Simulation summary

Within r2SCAN, LiMgPtAl (space group P4/nmm) is found to have a formation energy of -0.79 eV/atom.
orthorhombic BaHgGeTe4 (space group Ama2) was studied in HSEsol, where its formation energy equals -0.71 eV/atom.
Within r2SCAN, monoclinic Tb3Cu2Ge4 (space group C2/m) is found to have a formation energy of -0.79 eV/atom.
Within r2SCAN, tetragonal MnNi6As (space group P4/mmm) is found to have a formation energy of -0.17 eV/atom.